Formula & Symmetry & System & Method & Result \\
\hline
CuPt-ordered GaAlAs$_2$ & R3m, #160 & -1.5% uniaxial strain along [0001] & PBE & strain energy 2.335 meV per atom; uniaxial stress (tension positive) -1.831 GPa \\
TiNiSi2 & P4/mmm & +1.5% biaxial strain in the (010) plane & SevenNet-l3i5 (machine-learned potential) & strain energy 3.207 meV per atom; mean biaxial stress (tension positive) 2.551 GPa \\
monoclinic TaNbO$_5$ & Pm, #6 & +1% biaxial strain in the (001) plane & PBEsol & strain energy 3.734 meV per atom; mean biaxial stress (tension positive) 4.655 GPa \\
half-Heusler LiZnP & - & +0.5% uniaxial strain along [001] & PET-OMat-S (machine-learned potential) & strain energy 0.155 meV per atom; uniaxial stress (tension positive) 0.618 GPa \\
B2 WMo & - & -4.5% uniaxial strain along [111], other dimensions held & EAM (force field) & strain energy 53.61 meV per atom; uniaxial stress (tension positive) -25.64 GPa \\
cubic AlN & Fm$\bar{3}$m, #225 & +2% biaxial strain in the (111) plane, other dimensions held & MACE-MPA-0 (machine-learned potential) & strain energy 13.27 meV per atom; mean biaxial stress (tension positive) 12.11 GPa \\
orthorhombic Ba$_4$HfZrTi$_2$O$_{12}$ & Amm2, #38 & +1% biaxial strain in the (100) plane & PET-OMat-S (machine-learned potential) & strain energy 2.229 meV per atom; mean biaxial stress (tension positive) 2.400 GPa \\
rhombohedral ZnHgSSe & R3m, #160 & -2% uniaxial strain along [11-20] & Stillinger-Weber (force field) & strain energy 2.268 meV per atom; uniaxial stress (tension positive) -1.468 GPa \\